Relaxed structures from a DFT study of these cases, among others:
- the reaction O(surface) + 2 HCl(g) → 2 Cl(surface) + H2O(g) on initially bare wurtzite ZnO(10-10), after replacing 0.7 O per nm² by 2 Cl each
- the reaction O(surface) + Cl2(g) → 2 Cl(surface) + 1/2 O2(g) on initially bare wurtzite ZnO(10-10), after replacing 0.7 O per nm² by 2 Cl each
- the removal of one surface atom as ZnCl2(g) on initially bare wurtzite ZnO(10-10), after replacing 0.7 O per nm² by 2 Cl each
- the reaction O(surface) + 2 HCl(g) → 2 Cl(surface) + H2O(g) on initially bare wurtzite ZnO(10-10), after replacing 1.5 O per nm² by 2 Cl each
- the reaction O(surface) + Cl2(g) → 2 Cl(surface) + 1/2 O2(g) on initially bare wurtzite ZnO(10-10), after replacing 1.5 O per nm² by 2 Cl each
- the removal of one surface atom as ZnCl2(g) on initially bare wurtzite ZnO(10-10), after replacing 1.5 O per nm² by 2 Cl each
- the reaction O(surface) + 2 HCl(g) → 2 Cl(surface) + H2O(g) on initially bare wurtzite ZnO(10-10), after replacing 3.0 O per nm² by 2 Cl each
- the reaction O(surface) + Cl2(g) → 2 Cl(surface) + 1/2 O2(g) on initially bare wurtzite ZnO(10-10), after replacing 3.0 O per nm² by 2 Cl each

They can include metastable forms and reference structures, such as a clean host or a free molecule. Learned potentials proposed many of the starting structures, and made any amorphous part.

The surface at one coverage (Cl2O63Zn64), relaxed in r2SCAN+rVV10 with the first 64 atoms held:
129
Lattice="12.9027 0 0 0 10.3924 0 0 0 29" pbc="T T F"
O 1.611 1.972 2
O 4.837 1.972 2
O 8.062 1.972 2
O 11.288 1.972 2
O 1.611 7.168 2
O 4.837 7.168 2
O 8.062 7.168 2
O 11.288 7.168 2
Zn 1.607 0.163 2.344
Zn 4.833 0.163 2.344
Zn 8.059 0.163 2.344
Zn 11.284 0.163 2.344
Zn 1.607 5.359 2.344
Zn 4.833 5.359 2.344
Zn 8.059 5.359 2.344
Zn 11.284 5.359 2.344
Zn 3.224 2.578 2.815
Zn 6.45 2.578 2.815
Zn 9.675 2.578 2.815
Zn 12.901 2.578 2.815
Zn 3.224 7.774 2.815
Zn 6.45 7.774 2.815
Zn 9.675 7.774 2.815
Zn 12.901 7.774 2.815
O 3.22 4.541 2.964
O 6.446 4.541 2.964
O 9.671 4.541 2.964
O 12.897 4.541 2.964
O 3.22 9.737 2.964
O 6.446 9.737 2.964
O 9.671 9.737 2.964
O 12.897 9.737 2.964
O 0.003 1.941 4.765
O 3.228 1.941 4.765
O 6.454 1.941 4.765
O 9.68 1.941 4.765
O 0.003 7.137 4.765
O 3.228 7.137 4.765
O 6.454 7.137 4.765
O 9.68 7.137 4.765
Zn -0.001 5.179 4.878
Zn 3.225 5.179 4.878
Zn 6.45 5.179 4.878
Zn 9.676 5.179 4.878
Zn -0.001 10.376 4.878
Zn 3.225 10.376 4.878
Zn 6.45 10.376 4.878
Zn 9.676 10.376 4.878
Zn 1.616 2.556 5.675
Zn 4.841 2.556 5.675
Zn 8.067 2.556 5.675
Zn 11.293 2.556 5.675
Zn 1.616 7.752 5.675
Zn 4.841 7.752 5.675
Zn 8.067 7.752 5.675
Zn 11.293 7.752 5.675
O 1.612 4.53 5.758
O 4.838 4.53 5.758
O 8.064 4.53 5.758
O 11.289 4.53 5.758
O 1.612 9.726 5.758
O 4.838 9.726 5.758
O 8.064 9.726 5.758
O 11.289 9.726 5.758
O 8.049 1.943 7.546
O 11.304 1.934 7.543
O 1.592 1.947 7.588
O 4.873 1.968 7.601
Zn 1.605 5.139 7.646
Zn 4.832 5.142 7.634
Zn 11.315 5.143 7.63
Zn 8.046 5.169 7.616
O 1.616 7.119 7.557
O 4.844 7.12 7.561
O 8.049 7.134 7.557
O 11.3 7.116 7.556
Zn 1.605 10.364 7.642
Zn 4.828 10.384 7.629
Zn 8.076 10.368 7.632
Zn 11.303 10.359 7.636
Zn 9.681 2.588 8.42
Zn 0.007 7.771 8.446
Zn 3.224 7.775 8.436
Zn 6.445 7.811 8.426
Zn 9.682 7.761 8.418
Zn 3.22 2.578 8.458
Zn 6.505 2.558 8.547
Zn 12.862 2.551 8.543
O 9.658 4.562 8.519
O 3.228 9.735 8.539
O 9.683 9.707 8.506
O 6.446 9.763 8.533
O 0.001 4.516 8.552
O 3.229 4.539 8.553
O 6.461 4.536 8.573
O 0.004 9.729 8.557
O 9.685 1.94 10.218
O 0.008 7.076 10.342
O 9.657 7.095 10.332
O 6.457 7.165 10.349
O 3.23 1.945 10.378
Zn 9.825 5.139 10.38
Zn 6.303 5.221 10.403
O 3.233 7.125 10.351
Zn 9.741 10.38 10.425
O 12.825 1.941 10.462
O 6.547 1.981 10.494
Zn 0 5.096 10.513
Zn 3.191 5.155 10.502
Zn 3.21 10.37 10.488
Zn 6.433 10.381 10.463
Zn 12.894 10.37 10.52
Zn 1.578 2.708 11.015
Zn 4.859 2.719 11.023
Zn 1.599 7.926 10.966
Zn 11.296 7.886 10.959
Zn 4.825 7.975 10.97
Zn 8.088 7.997 10.955
O 8.084 9.817 11.242
O 1.615 4.527 11.339
O 4.807 4.545 11.319
O 11.301 4.489 11.307
O 1.613 9.736 11.302
O 11.289 9.69 11.28
O 4.837 9.784 11.303
Zn 11.168 2.602 11.368
Zn 8.217 2.21 11.464
Cl 8.034 4.644 11.855
Cl 9.728 1.926 13.172

The surface at one coverage (Cl4O62Zn64), relaxed in r2SCAN+rVV10 with the first 64 atoms held:
130
Lattice="12.9027 0 0 0 10.3924 0 0 0 29" pbc="T T F"
O 1.611 1.972 2
O 4.837 1.972 2
O 8.062 1.972 2
O 11.288 1.972 2
O 1.611 7.168 2
O 4.837 7.168 2
O 8.062 7.168 2
O 11.288 7.168 2
Zn 1.607 0.163 2.344
Zn 4.833 0.163 2.344
Zn 8.059 0.163 2.344
Zn 11.284 0.163 2.344
Zn 1.607 5.359 2.344
Zn 4.833 5.359 2.344
Zn 8.059 5.359 2.344
Zn 11.284 5.359 2.344
Zn 3.224 2.578 2.815
Zn 6.45 2.578 2.815
Zn 9.675 2.578 2.815
Zn 12.901 2.578 2.815
Zn 3.224 7.774 2.815
Zn 6.45 7.774 2.815
Zn 9.675 7.774 2.815
Zn 12.901 7.774 2.815
O 3.22 4.541 2.964
O 6.446 4.541 2.964
O 9.671 4.541 2.964
O 12.897 4.541 2.964
O 3.22 9.737 2.964
O 6.446 9.737 2.964
O 9.671 9.737 2.964
O 12.897 9.737 2.964
O 0.003 1.941 4.765
O 3.228 1.941 4.765
O 6.454 1.941 4.765
O 9.68 1.941 4.765
O 0.003 7.137 4.765
O 3.228 7.137 4.765
O 6.454 7.137 4.765
O 9.68 7.137 4.765
Zn -0.001 5.179 4.878
Zn 3.225 5.179 4.878
Zn 6.45 5.179 4.878
Zn 9.676 5.179 4.878
Zn -0.001 10.376 4.878
Zn 3.225 10.376 4.878
Zn 6.45 10.376 4.878
Zn 9.676 10.376 4.878
Zn 1.616 2.556 5.675
Zn 4.841 2.556 5.675
Zn 8.067 2.556 5.675
Zn 11.293 2.556 5.675
Zn 1.616 7.752 5.675
Zn 4.841 7.752 5.675
Zn 8.067 7.752 5.675
Zn 11.293 7.752 5.675
O 1.612 4.53 5.758
O 4.838 4.53 5.758
O 8.064 4.53 5.758
O 11.289 4.53 5.758
O 1.612 9.726 5.758
O 4.838 9.726 5.758
O 8.064 9.726 5.758
O 11.289 9.726 5.758
O 4.811 1.903 7.534
O 8.095 1.903 7.534
O 1.638 1.94 7.591
O 11.268 1.941 7.591
Zn 1.595 5.189 7.621
Zn 4.808 5.205 7.599
Zn 8.096 5.205 7.599
Zn 11.309 5.189 7.621
O 1.649 7.168 7.6
O 4.828 7.171 7.561
O 8.077 7.171 7.561
O 11.257 7.167 7.6
Zn 4.83 10.338 7.627
Zn 8.073 10.338 7.627
Zn 1.621 10.353 7.636
Zn 11.283 10.354 7.636
O 6.452 4.48 8.332
Zn 6.453 2.528 8.385
Zn 0.001 2.596 8.441
Zn 3.271 2.574 8.509
Zn 9.634 2.575 8.509
O 3.211 4.532 8.488
O 9.693 4.533 8.489
Zn 0.002 7.772 8.471
Zn 6.452 7.792 8.491
O 0.001 9.738 8.531
O 0.001 4.56 8.555
Zn 3.276 7.767 8.578
Zn 9.63 7.767 8.578
O 3.237 9.75 8.599
O 9.667 9.749 8.598
O 6.452 9.765 8.589
O 6.452 1.989 10.247
Zn 6.454 5.024 10.179
O 6.453 7.031 10.228
Zn 3.139 0.067 10.445
Zn 6.451 0.067 10.409
Zn 9.767 0.067 10.444
O 0.001 1.934 10.356
Zn 3.116 5.101 10.387
Zn 9.787 5.101 10.389
O 0.002 7.162 10.401
O 3.348 2.019 10.469
O 9.557 2.019 10.469
Zn 0.001 5.187 10.516
O 3.268 7.098 10.471
O 9.637 7.099 10.471
Zn 0.001 10.354 10.466
Zn 1.629 2.705 11.007
Zn 11.275 2.705 11.006
Zn 1.658 7.942 11.025
Zn 11.248 7.941 11.025
O 4.829 4.73 11.173
O 8.076 4.728 11.175
O 1.588 4.523 11.332
O 11.316 4.523 11.332
O 1.601 9.771 11.304
O 11.304 9.771 11.304
Zn 4.977 2.806 11.368
Zn 7.927 2.805 11.368
Zn 4.954 6.926 11.484
Zn 7.951 6.936 11.483
Cl 4.801 9.649 11.806
Cl 8.103 9.649 11.806
Cl 6.451 2.436 13.156
Cl 6.453 6.885 13.261

The surface at one coverage (Cl4O62Zn64), relaxed in r2SCAN+rVV10 with the first 64 atoms held:
130
Lattice="12.9027 0 0 0 10.3924 0 0 0 29" pbc="T T F"
O 1.611 1.972 2
O 4.837 1.972 2
O 8.062 1.972 2
O 11.288 1.972 2
O 1.611 7.168 2
O 4.837 7.168 2
O 8.062 7.168 2
O 11.288 7.168 2
Zn 1.607 0.163 2.344
Zn 4.833 0.163 2.344
Zn 8.059 0.163 2.344
Zn 11.284 0.163 2.344
Zn 1.607 5.359 2.344
Zn 4.833 5.359 2.344
Zn 8.059 5.359 2.344
Zn 11.284 5.359 2.344
Zn 3.224 2.578 2.815
Zn 6.45 2.578 2.815
Zn 9.675 2.578 2.815
Zn 12.901 2.578 2.815
Zn 3.224 7.774 2.815
Zn 6.45 7.774 2.815
Zn 9.675 7.774 2.815
Zn 12.901 7.774 2.815
O 3.22 4.541 2.964
O 6.446 4.541 2.964
O 9.671 4.541 2.964
O 12.897 4.541 2.964
O 3.22 9.737 2.964
O 6.446 9.737 2.964
O 9.671 9.737 2.964
O 12.897 9.737 2.964
O 0.003 1.941 4.765
O 3.228 1.941 4.765
O 6.454 1.941 4.765
O 9.68 1.941 4.765
O 0.003 7.137 4.765
O 3.228 7.137 4.765
O 6.454 7.137 4.765
O 9.68 7.137 4.765
Zn -0.001 5.179 4.878
Zn 3.225 5.179 4.878
Zn 6.45 5.179 4.878
Zn 9.676 5.179 4.878
Zn -0.001 10.376 4.878
Zn 3.225 10.376 4.878
Zn 6.45 10.376 4.878
Zn 9.676 10.376 4.878
Zn 1.616 2.556 5.675
Zn 4.841 2.556 5.675
Zn 8.067 2.556 5.675
Zn 11.293 2.556 5.675
Zn 1.616 7.752 5.675
Zn 4.841 7.752 5.675
Zn 8.067 7.752 5.675
Zn 11.293 7.752 5.675
O 1.612 4.53 5.758
O 4.838 4.53 5.758
O 8.064 4.53 5.758
O 11.289 4.53 5.758
O 1.612 9.726 5.758
O 4.838 9.726 5.758
O 8.064 9.726 5.758
O 11.289 9.726 5.758
O 8.051 1.938 7.546
O 11.307 1.927 7.545
O 1.599 7.135 7.546
O 4.855 7.123 7.545
O 1.577 1.954 7.584
O 4.884 1.958 7.598
Zn 1.615 5.163 7.634
Zn 4.847 5.154 7.628
Zn 8.038 5.185 7.616
Zn 11.303 5.18 7.617
O 8.029 7.15 7.584
O 11.335 7.154 7.598
Zn 11.298 10.35 7.629
Zn 1.587 10.381 7.616
Zn 4.851 10.376 7.617
Zn 8.066 10.359 7.634
Zn 3.226 2.562 8.435
Zn 9.678 2.591 8.418
Zn 3.227 7.787 8.418
Zn 9.677 7.759 8.435
Zn 12.856 2.589 8.523
O 3.232 4.51 8.498
O 12.898 4.548 8.532
O 9.658 4.567 8.511
Zn 6.404 7.786 8.523
O 6.447 9.744 8.532
O 9.684 9.706 8.498
O 3.207 9.763 8.511
Zn 6.512 2.557 8.56
O 6.466 4.537 8.582
Zn 0.06 7.754 8.56
O 0.014 9.733 8.582
O 9.697 1.921 10.213
O 3.246 7.117 10.213
Zn 12.745 0.037 10.418
O 3.211 1.908 10.36
Zn 9.796 5.143 10.377
Zn 3.256 5.157 10.414
Zn 6.294 5.233 10.418
O 9.662 7.104 10.36
Zn 3.344 10.339 10.377
Zn 9.706 10.354 10.414
O 6.55 1.914 10.483
O 12.835 1.978 10.452
Zn 12.875 5.101 10.474
O 0.098 7.111 10.483
O 6.383 7.174 10.452
Zn 6.424 10.298 10.474
Zn 4.869 2.651 11.012
Zn 1.6 2.757 10.994
Zn 11.32 7.849 11.012
Zn 8.052 7.952 10.995
O 4.806 4.471 11.275
O 11.292 4.506 11.293
O 1.633 4.589 11.264
O 4.841 9.703 11.293
O 11.257 9.668 11.275
O 8.085 9.784 11.264
Zn 11.152 2.621 11.369
Zn 4.701 7.818 11.369
Zn 8.213 2.149 11.458
Zn 1.762 7.342 11.458
Cl 8.031 4.601 11.843
Cl 1.579 9.796 11.842
Cl 9.748 1.929 13.167
Cl 3.297 7.127 13.167

The surface at one coverage (Cl8O60Zn64), relaxed in r2SCAN+rVV10 with the first 64 atoms held:
132
Lattice="12.9027 0 0 0 10.3924 0 0 0 29" pbc="T T F"
O 1.611 1.972 2
O 4.837 1.972 2
O 8.062 1.972 2
O 11.288 1.972 2
O 1.611 7.168 2
O 4.837 7.168 2
O 8.062 7.168 2
O 11.288 7.168 2
Zn 1.607 0.163 2.344
Zn 4.833 0.163 2.344
Zn 8.059 0.163 2.344
Zn 11.284 0.163 2.344
Zn 1.607 5.359 2.344
Zn 4.833 5.359 2.344
Zn 8.059 5.359 2.344
Zn 11.284 5.359 2.344
Zn 3.224 2.578 2.815
Zn 6.45 2.578 2.815
Zn 9.675 2.578 2.815
Zn 12.901 2.578 2.815
Zn 3.224 7.774 2.815
Zn 6.45 7.774 2.815
Zn 9.675 7.774 2.815
Zn 12.901 7.774 2.815
O 3.22 4.541 2.964
O 6.446 4.541 2.964
O 9.671 4.541 2.964
O 12.897 4.541 2.964
O 3.22 9.737 2.964
O 6.446 9.737 2.964
O 9.671 9.737 2.964
O 12.897 9.737 2.964
O 0.003 1.941 4.765
O 3.228 1.941 4.765
O 6.454 1.941 4.765
O 9.68 1.941 4.765
O 0.003 7.137 4.765
O 3.228 7.137 4.765
O 6.454 7.137 4.765
O 9.68 7.137 4.765
Zn -0.001 5.179 4.878
Zn 3.225 5.179 4.878
Zn 6.45 5.179 4.878
Zn 9.676 5.179 4.878
Zn -0.001 10.376 4.878
Zn 3.225 10.376 4.878
Zn 6.45 10.376 4.878
Zn 9.676 10.376 4.878
Zn 1.616 2.556 5.675
Zn 4.841 2.556 5.675
Zn 8.067 2.556 5.675
Zn 11.293 2.556 5.675
Zn 1.616 7.752 5.675
Zn 4.841 7.752 5.675
Zn 8.067 7.752 5.675
Zn 11.293 7.752 5.675
O 1.612 4.53 5.758
O 4.838 4.53 5.758
O 8.064 4.53 5.758
O 11.289 4.53 5.758
O 1.612 9.726 5.758
O 4.838 9.726 5.758
O 8.064 9.726 5.758
O 11.289 9.726 5.758
O 4.814 1.938 7.546
O 8.09 1.918 7.548
O 4.848 7.129 7.534
O 1.618 1.938 7.572
O 11.3 1.964 7.605
Zn 4.822 5.176 7.604
Zn 8.111 5.189 7.604
O 1.627 7.143 7.553
O 11.299 7.132 7.565
O 8.095 7.159 7.555
Zn 1.579 10.355 7.606
Zn 4.879 10.372 7.586
Zn 8.058 10.35 7.643
Zn 11.281 10.384 7.628
Zn 11.267 5.15 7.659
Zn 1.575 5.186 7.652
Zn 6.452 2.523 8.441
O 6.47 4.478 8.396
O 3.241 9.674 8.379
Zn 0.038 2.605 8.52
Zn 3.224 2.602 8.48
Zn 9.659 2.587 8.505
Zn 3.246 7.694 8.523
Zn 6.46 7.777 8.484
Zn 9.698 7.768 8.473
O 3.213 4.563 8.578
O 9.649 4.553 8.629
O 12.884 4.557 8.605
Zn 0.008 7.721 8.554
O 12.875 9.723 8.551
O 6.444 9.755 8.596
O 9.678 9.751 8.613
Zn 6.544 5.294 10.144
Zn 3.334 10.334 10.149
O 6.403 1.806 10.263
O 3.315 1.911 10.341
O 6.399 7.158 10.265
O 0.135 1.883 10.385
O 9.592 1.894 10.391
Zn 3.426 5.232 10.42
O 0.203 7.116 10.354
O 3.342 7.153 10.419
Zn 0.131 10.27 10.401
Zn 12.594 5.327 10.492
Zn 6.246 10.247 10.493
Zn 9.615 10.293 10.466
Zn 9.582 4.992 10.638
Cl 9.779 7.284 10.704
Zn 11.33 2.485 11.052
Zn 7.934 2.502 11.22
Zn 4.901 2.586 11.22
O 5.008 4.495 11.208
O 1.786 9.748 11.182
O 11.232 4.324 11.302
Zn 1.679 7.762 11.301
Zn 1.725 2.241 11.412
O 7.877 4.433 11.372
Zn 4.994 7.714 11.405
O 4.645 9.67 11.488
Cl 1.662 4.537 11.851
Cl 7.95 9.951 11.987
Cl 11.377 10.196 11.985
Zn 6.36 4.78 12.677
Zn 3.07 9.861 12.737
Cl 6.285 2.571 13.339
Cl 2.551 1.533 13.484
Cl 5.816 6.775 13.462
Cl 2.411 7.869 13.559

The surface at one coverage (Cl12O58Zn64), relaxed in r2SCAN+rVV10 with the first 64 atoms held:
134
Lattice="12.9027 0 0 0 10.3924 0 0 0 29" pbc="T T F"
O 1.611 1.972 2
O 4.837 1.972 2
O 8.062 1.972 2
O 11.288 1.972 2
O 1.611 7.168 2
O 4.837 7.168 2
O 8.062 7.168 2
O 11.288 7.168 2
Zn 1.607 0.163 2.344
Zn 4.833 0.163 2.344
Zn 8.059 0.163 2.344
Zn 11.284 0.163 2.344
Zn 1.607 5.359 2.344
Zn 4.833 5.359 2.344
Zn 8.059 5.359 2.344
Zn 11.284 5.359 2.344
Zn 3.224 2.578 2.815
Zn 6.45 2.578 2.815
Zn 9.675 2.578 2.815
Zn 12.901 2.578 2.815
Zn 3.224 7.774 2.815
Zn 6.45 7.774 2.815
Zn 9.675 7.774 2.815
Zn 12.901 7.774 2.815
O 3.22 4.541 2.964
O 6.446 4.541 2.964
O 9.671 4.541 2.964
O 12.897 4.541 2.964
O 3.22 9.737 2.964
O 6.446 9.737 2.964
O 9.671 9.737 2.964
O 12.897 9.737 2.964
O 0.003 1.941 4.765
O 3.228 1.941 4.765
O 6.454 1.941 4.765
O 9.68 1.941 4.765
O 0.003 7.137 4.765
O 3.228 7.137 4.765
O 6.454 7.137 4.765
O 9.68 7.137 4.765
Zn -0.001 5.179 4.878
Zn 3.225 5.179 4.878
Zn 6.45 5.179 4.878
Zn 9.676 5.179 4.878
Zn -0.001 10.376 4.878
Zn 3.225 10.376 4.878
Zn 6.45 10.376 4.878
Zn 9.676 10.376 4.878
Zn 1.616 2.556 5.675
Zn 4.841 2.556 5.675
Zn 8.067 2.556 5.675
Zn 11.293 2.556 5.675
Zn 1.616 7.752 5.675
Zn 4.841 7.752 5.675
Zn 8.067 7.752 5.675
Zn 11.293 7.752 5.675
O 1.612 4.53 5.758
O 4.838 4.53 5.758
O 8.064 4.53 5.758
O 11.289 4.53 5.758
O 1.612 9.726 5.758
O 4.838 9.726 5.758
O 8.064 9.726 5.758
O 11.289 9.726 5.758
O 11.304 1.927 7.539
O 1.649 7.143 7.54
O 11.299 7.124 7.536
O 1.616 1.93 7.569
O 4.806 1.942 7.563
O 8.076 1.931 7.556
Zn 1.605 5.176 7.646
Zn 4.824 5.162 7.624
Zn 8.079 5.151 7.63
Zn 11.304 5.154 7.645
O 4.828 7.141 7.576
O 8.074 7.128 7.557
Zn 1.588 10.36 7.624
Zn 4.818 10.377 7.618
Zn 8.075 10.365 7.63
Zn 11.281 10.366 7.615
Zn 6.442 2.554 8.436
Zn 6.457 7.745 8.438
Zn 3.198 2.538 8.543
Zn 9.713 2.567 8.47
Zn 12.897 2.58 8.507
O 0.01 4.523 8.521
O 6.447 4.527 8.533
Zn 9.703 7.72 8.46
Zn 12.901 7.725 8.537
Zn 3.203 7.801 8.465
O 12.872 9.717 8.528
O 3.238 4.521 8.558
O 9.668 4.534 8.562
O 6.44 9.714 8.55
O 9.671 9.694 8.567
O 3.227 9.762 8.58
O 6.428 1.84 10.262
O 9.777 1.791 10.266
O 12.891 1.897 10.339
O 0.194 7.04 10.258
O 3.188 1.94 10.448
Zn 6.502 4.941 10.44
Zn 6.368 10.247 10.392
Zn 9.808 10.21 10.419
Zn 0.065 10.347 10.372
Zn 9.754 4.947 10.521
Zn 3.248 4.961 10.458
Zn 12.837 5.192 10.468
Zn 3.037 10.325 10.462
Cl 3.37 7.246 10.74
Cl 6.599 7.219 10.661
Cl 9.883 7.249 10.683
Zn 8.124 2.235 11.123
Zn 4.88 2.371 11.325
Zn 1.527 2.505 11.344
Zn 11.293 2.489 11.347
O 8.086 4.203 11.285
O 11.356 4.357 11.295
O 1.627 4.471 11.32
O 4.876 4.37 11.369
O 1.528 9.739 11.388
Zn 1.055 7.942 11.644
Cl 8.058 10.106 11.936
Cl 11.383 10.045 12.046
Cl 4.747 10.062 11.982
Zn 8.152 4.112 13.222
Zn 1.423 4.816 13.211
Zn 5.122 4.715 13.255
Cl 6.038 2.531 13.51
Cl 9.704 2.582 13.531
Cl 0.848 2.601 13.582
Cl 0.459 6.83 13.566
Cl 7 5.818 14.054
Cl 3.35 5.165 14.489

The surface at one coverage (Cl16O56Zn64), relaxed in r2SCAN+rVV10 with the first 64 atoms held:
136
Lattice="12.9027 0 0 0 10.3924 0 0 0 29" pbc="T T F"
O 1.611 1.972 2
O 4.837 1.972 2
O 8.062 1.972 2
O 11.288 1.972 2
O 1.611 7.168 2
O 4.837 7.168 2
O 8.062 7.168 2
O 11.288 7.168 2
Zn 1.607 0.163 2.344
Zn 4.833 0.163 2.344
Zn 8.059 0.163 2.344
Zn 11.284 0.163 2.344
Zn 1.607 5.359 2.344
Zn 4.833 5.359 2.344
Zn 8.059 5.359 2.344
Zn 11.284 5.359 2.344
Zn 3.224 2.578 2.815
Zn 6.45 2.578 2.815
Zn 9.675 2.578 2.815
Zn 12.901 2.578 2.815
Zn 3.224 7.774 2.815
Zn 6.45 7.774 2.815
Zn 9.675 7.774 2.815
Zn 12.901 7.774 2.815
O 3.22 4.541 2.964
O 6.446 4.541 2.964
O 9.671 4.541 2.964
O 12.897 4.541 2.964
O 3.22 9.737 2.964
O 6.446 9.737 2.964
O 9.671 9.737 2.964
O 12.897 9.737 2.964
O 0.003 1.941 4.765
O 3.228 1.941 4.765
O 6.454 1.941 4.765
O 9.68 1.941 4.765
O 0.003 7.137 4.765
O 3.228 7.137 4.765
O 6.454 7.137 4.765
O 9.68 7.137 4.765
Zn -0.001 5.179 4.878
Zn 3.225 5.179 4.878
Zn 6.45 5.179 4.878
Zn 9.676 5.179 4.878
Zn -0.001 10.376 4.878
Zn 3.225 10.376 4.878
Zn 6.45 10.376 4.878
Zn 9.676 10.376 4.878
Zn 1.616 2.556 5.675
Zn 4.841 2.556 5.675
Zn 8.067 2.556 5.675
Zn 11.293 2.556 5.675
Zn 1.616 7.752 5.675
Zn 4.841 7.752 5.675
Zn 8.067 7.752 5.675
Zn 11.293 7.752 5.675
O 1.612 4.53 5.758
O 4.838 4.53 5.758
O 8.064 4.53 5.758
O 11.289 4.53 5.758
O 1.612 9.726 5.758
O 4.838 9.726 5.758
O 8.064 9.726 5.758
O 11.289 9.726 5.758
O 1.607 7.117 7.539
O 4.846 7.118 7.539
O 8.059 7.117 7.539
O 11.298 7.118 7.539
O 1.636 1.943 7.559
O 4.818 1.942 7.558
O 8.088 1.943 7.559
O 11.269 1.942 7.559
Zn 1.625 5.138 7.648
Zn 4.827 5.139 7.647
Zn 8.076 5.138 7.647
Zn 11.279 5.139 7.647
Zn 1.602 10.382 7.615
Zn 4.851 10.382 7.615
Zn 8.053 10.382 7.615
Zn 11.302 10.382 7.615
Zn 3.226 7.775 8.402
Zn 9.678 7.775 8.402
Zn 0.001 2.559 8.465
Zn 6.453 2.559 8.465
Zn 0.001 7.721 8.473
Zn 6.453 7.72 8.473
O 0.001 9.697 8.542
O 6.452 9.697 8.542
O 3.226 9.755 8.548
O 9.678 9.755 8.548
Zn 3.228 2.519 8.58
Zn 9.678 2.519 8.581
O 0 4.532 8.565
O 3.226 4.496 8.576
O 6.451 4.532 8.565
O 9.677 4.496 8.575
O 0.001 1.854 10.255
O 6.454 1.853 10.255
Zn 0.004 10.293 10.384
Zn 3.228 10.312 10.396
Zn 6.457 10.292 10.384
Zn 9.679 10.313 10.397
O 3.228 1.905 10.461
O 9.678 1.905 10.462
Zn 0.001 4.922 10.504
Zn 3.227 4.927 10.506
Zn 6.451 4.921 10.503
Zn 9.678 4.928 10.504
Cl 3.229 7.209 10.559
Cl 9.679 7.209 10.558
Cl 0.005 7.194 10.679
Cl 6.456 7.194 10.679
Zn 1.546 2.344 11.439
Zn 4.91 2.342 11.445
Zn 7.998 2.344 11.445
Zn 11.359 2.343 11.445
O 1.612 4.336 11.413
O 4.841 4.335 11.414
O 8.063 4.336 11.412
O 11.292 4.336 11.413
Cl 1.622 9.907 11.928
Cl 4.836 9.906 11.926
Cl 8.074 9.904 11.928
Cl 11.288 9.907 11.927
Cl 0.003 2.243 13.253
Cl 6.454 2.238 13.253
Zn 1.719 4.763 13.318
Zn 4.727 4.77 13.316
Zn 8.172 4.771 13.314
Zn 11.181 4.767 13.316
Cl 3.222 6.458 13.726
Cl 9.677 6.46 13.726
Cl 3.228 3.034 13.894
Cl 9.676 3.035 13.889
Cl 6.45 5.432 14.581
Cl 12.901 5.437 14.58
